Task: estimate the optB86b-vdW result for a bilayer of H-MoSTe (Te-Mo-S from the bottom) on MoSe2 sliding from AbA BcB to AbA CaC stacking (stacking listed bottom to top, anions in uppercase, layers strained to a common in-plane lattice constant) (remark: not checked against measurements; sensitive to the choice of valence shells).
Answer: interlayer binding energy per unit area in the AbA CaC configuration 25.44 meV/Å², barrier to interlayer sliding (initial stacking AbA CaC) 20.07 meV per unit cell, area-normalized sliding barrier from the AbA CaC state 2.110 meV/Å², sliding energy barrier from AbA BcB stacking 12.13 meV per unit cell and peak interlayer shear stress on sliding from AbA CaC stacking 527 MPa

Q: What does LDA give for a parallel bilayer of GaSe-type AlTe sliding from AbbA BccB to AbbA CaaC stacking (sites lettered from the bottom, anions in capitals) (remark: not checked against measurements; the LDA lacks long-range dispersion)?
A: The interlayer cohesive energy is 8.99 meV/Å².

Task: estimate the LDA result for a bilayer of BiTeCl (Te-Bi-Cl from the bottom) sliding from AbC AcB to AbC BaC stacking (stacking listed bottom to top, anions in uppercase) (remark: not checked against measurements; the LDA lacks long-range dispersion).
Answer: work of separation of the AbC BaC stacked bilayer 9.87 meV/Å²

Task: estimate the rev-vdW-DF2 result for few-layer WS2 (4 layers, stacking order AbA CaC AbA BaB) (stacking listed bottom to top, anions in uppercase) (remark: not checked against measurements; this method probably binds layers somewhat too strongly).
Answer: interlayer E_bind (per interface) 22.61 meV/Å²

Task: estimate the r2SCAN+rVV10 result for a PtSSe (Se-Pt-S from the bottom) on SnS2 bilayer as its top layer slides from the AbC AcB into the AbC BaC stacking (stacking listed bottom to top, anions in uppercase, layers strained to a common in-plane lattice constant) (remark: not checked against measurements).
Answer: work of separation of the AbC AcB stacked bilayer 16.99 meV/Å², sliding energy barrier from AbC AcB stacking 20.90 meV per unit cell, ΔE_b/A for sliding out of AbC AcB stacking 1.832 meV/Å², sliding energy barrier from AbC BaC stacking 9.88 meV per unit cell and maximum lateral shear stress between the layers, starting from AbC AcB stacking 386 MPa

Q: What does optB86b-vdW give for 6L MoS2 stacked AbA CaC AbA CaC AbA BcB (stacking listed bottom to top, anions in uppercase) (remark: not checked against measurements; this method probably binds layers somewhat too strongly)?
A: The interlayer E_bind (per interface) is 25.23 meV/Å².

Q: What does rev-vdW-DF2 give for a 5-layer stack of BN in Ab Bc Ab Ba Ac stacking (stacking listed bottom to top, anions in uppercase) (remark: not checked against measurements; this method probably binds layers somewhat too strongly)?
A: The interlayer E_bind (per interface) is 21.29 meV/Å².

Task: estimate the r2SCAN+rVV10 result for the SnSSe/ZrS2 heterobilayer (SnSSe on top, ordered S-Sn-Se from the bottom) under interlayer sliding from AbC AbC to AbC BcA stacking (stacking listed bottom to top, anions in uppercase, layers strained to a common in-plane lattice constant) (remark: not checked against measurements).
Answer: E_bind in the AbC AbC stacking 16.28 meV/Å², interlayer slip barrier from AbC AbC stacking 22.06 meV per unit cell, areal energy barrier to sliding, leaving the AbC AbC stacking configuration 1.855 meV/Å², ΔE_slide out of AbC BcA stacking 7.96 meV per unit cell and ideal interlayer shear strength for sliding from AbC AbC stacking 386 MPa